- 4-atom Ta cluster on bare β-Mo₂N(001), before reaction with the surface: PBEsol (remark: the same calculation in r2SCAN+rVV10 missed its lab check; rests on an intact structure that is metastable against reacting with the surface) energy of the heaped or upright form less the flat-lying form 2.45 eV
- gas-phase dissociative electron attachment e⁻ + AlMe2(SiMe3) → AlMe(SiMe3)⁻ + CH3: ωB97M-V//ωB97X-D3(BJ) (remark: not checked against measurements) thermodynamic threshold (T = 0 K) 2.37 eV